Calculated properties

[r2SCAN] monoclinic Ag2CdSnO4(111) (No. 12): valence band maximum below the vacuum level = 5.46 eV
[r2SCAN] rhombohedral Nb2Fe4ZnSn (No. 166): volume = 14.4 A^3/atom
[HSE06] hexagonal moly disulfide (MoS2) (No. 187): calculated minimum direct band gap = 2.14 eV, calculated E_g^SOC = 1.74 eV
[r2SCAN] tetragonal Ge2SbO6 (No. 136): minimum plasma frequency over polarization directions = 2.12 eV, ratio of the second-largest to the largest principal plasma energy = 1, solar-weighted absorptance of a planar surface = 74 %, daylight transmittance at a film thickness of 10 nm = 81 %, plasmonic quality factor −ε_1/ε_2 at 633 nm = 0.00, 633 nm reflectivity = 16 %
[HSE06] tetragonal AlTi2AsO8 (No. 122): calculated minimum direct band gap = 4.03 eV, calculated E_g^SOC = 4.02 eV, crystal density = 4.24 g/cm^3, formation energy with respect to competing phases = 64 meV/atom
[HSE06] tetragonal InBP2 (No. 122): calculated minimum direct band gap = 1.44 eV
[r2SCAN] tetragonal ScZr4Os5(111) (No. 83): electron work function = 3.80 eV
[r2SCAN] Fe3Ni3B2 (P21), (011) surface: γ_surf = 2.54 J/m2
[r2SCAN] orthorhombic InPb4Bi(131) (No. 38): γ_surf = 0.29 J/m2
[r2SCAN] Pb9Mn3O16 (P-4n2): highest magnetic moment on any atom = 2.53 Bohr magnetons, μ_0M = 0.00 T, energy advantage of parallel spin alignment over the best alternative arrangement = -3 meV per magnetic atom
[PBEsol] ζ-Ta4C3: formation energy = -0.66 eV per atom
[r2SCAN+rVV10] orthorhombic Mg2Nb11Sb3 (No. 25): total magnetic moment per atom = 0.00 Bohr magnetons per atom
[r2SCAN] triclinic Hg3FeO6 (No. 2): total magnetic moment per atom = 0.00 Bohr magnetons per atom
[r2SCAN] monoclinic Sc3S4 (No. 12): minimum plasma frequency over polarization directions = 2.83 eV, ratio of the second-largest to the largest principal plasma energy = 0.83, solar-weighted absorptance of a planar surface = 68 %, plasmonic quality factor −ε_1/ε_2 at 1064 nm = 1.03, 1064 nm reflectivity = 62 %, 1064 nm reflectivity contrast between light polarizations = 19 points
[a learned potential, on a structure that the potential relaxed and DFT didn't] tetragonal Pd5Ge2Sb (No. 140): volume after relaxation with a machine-learning interatomic potential instead of DFT = 15.48 A^3/atom, energy of formation ΔE_f from a machine-learned interatomic potential at the geometry optimized with that potential rather than DFT = -0.481 eV per atom, machine-learned force field energy above the hull of competing phases (MLFF-optimised geometry, not optimised by DFT) = 106 meV/atom
[r2SCAN] orthorhombic TaVCo2Si2 (No. 26): total magnetic moment per atom = 0.00 Bohr magnetons per atom
[r2SCAN] Ni3Zr4S8 (P3m1): formation energy = -1.47 eV per atom
[r2SCAN] MnFeCoNiB4 (Pm): crystal density = 7.04 g/cm^3, cohesive energy = 5.53 eV per atom, N(E_F) = 0.338 per eV per atom
[r2SCAN, harmonic] orthorhombic KNa2PO4 (No. 31): r2SCAN wavenumber of the lowest Γ-point optical phonon (negative when imaginary) = 64 cm⁻¹, maximum Γ-point phonon frequency ω_max (r²SCAN, no non-analytic term correction) = 1054 cm⁻¹, softest cell-doubling zone-boundary phonon in r2SCAN (imaginary frequencies given as negative) = -40 cm⁻¹, r2SCAN most negative phonon frequency (0 if no imaginary modes) = -40 cm⁻¹, r²SCAN maximum phonon frequency ω_max = 1089 cm⁻¹
[AMSET without the carriers' screening of phonons (r2SCAN's bands fitted to HSE06's, with spin-orbit coupling)] tetragonal AgHg2AlTe4 (No. 82), temperature: 300, bands: hse06, carriers: electrons, doping: 19: n-type carrier mobility at room temperature computed with AMSET = 762 cm²/Vs, electron drift mobility along the second-best axis at room temperature from AMSET = 772 cm²/Vs, fraction of electron scattering due to polar phonons in the pure crystal at room temperature = 98 %, Fröhlich scattering rate for electrons in the pristine material at room temperature = 29.0 per ps, electron mobility at n = 10¹⁹ cm⁻³ and 300 K (AMSET) = 406 cm²/Vs, electron conductivity σ_n at room temperature (10¹⁹ electrons/cm³, AMSET) = 650 S/cm
[r2SCAN] Mn2Ni8Ga3Al2Si (P4mm), (201) surface: γ_surf = 1.69 J/m2
[r2SCAN+rVV10] tetragonal SrTiO3 (I4/mcm): total magnetic moment per atom = 0.00 Bohr magnetons per atom
[r2SCAN+rVV10] monoclinic Na2AgSb2 (No. 12): modulus of rigidity = 15 GPa, elastic modulus = 40 GPa
[r2SCAN] hexagonal Lu2Ta3N4 (No. 194): modulus of rigidity = 104 GPa, elastic modulus = 275 GPa
[r2SCAN+U] tetragonal PbCu2O4 (No. 88): formation energy = -0.91 eV per atom
[r2SCAN] cubic Sc3Rh4In (No. 229): volume = 16.4 A^3/atom
[r2SCAN+rVV10] AgGaHfS4 (Imma), (101) surface: γ_surf = 0.41 J/m2
[Boltzmann equation in PET-OMat, on a structure that the potential relaxed and DFT didn't] Tl2VO3 (Pm), temperature: 300 (remark: without scattering by spins): lattice thermal conductivity along the b axis at room temperature from the Boltzmann transport equation with a machine-learning potential = 1.17 W m-1 K-1, c-axis lattice thermal conductivity at room temperature from the Boltzmann transport equation with a machine-learned potential = 0.67 W m-1 K-1
[r2SCAN+rVV10] orthorhombic Be2PN3(100) (No. 36): valence band maximum below the vacuum level = 6.47 eV
[r2SCAN] trigonal V2Au3N (No. 164): highest magnetic moment on any atom = 0.72 Bohr magnetons, μ_0M = 0.00 T, Fermi-level spin polarization magnitude = 0.00 %, energy advantage of parallel spin alignment over the best alternative arrangement = -11 meV per magnetic atom
[r2SCAN+rVV10] In4GaN5 (Pna21): crystal density = 6.85 g/cm^3, formation energy with respect to competing phases = 12 meV/atom, cohesive energy = 4.01 eV per atom
[r2SCAN] tetragonal Fe2Rh(211) (No. 139): electron work function = 4.14 eV